Computed values

Compound; Symmetry; System; Functional; Result
VTe2; -; sheet, two layers, turned 180°, Te over a deeper Te; PW91; work function 4.59 eV
trigonal WMoS2TeSe; P3m1; SL with (m, n) = (1, 1); PBE+D3(BJ); "density 7.855 g/cm³; mean distance to the nearest neighbour 2.485 Å; lattice constant a 3.267 Å; lattice constant c 12.59 Å; mean distance from Se to its 3 nearest neighbours 2.536 Å; mean distance from Te to its 3 nearest neighbours 2.713 Å"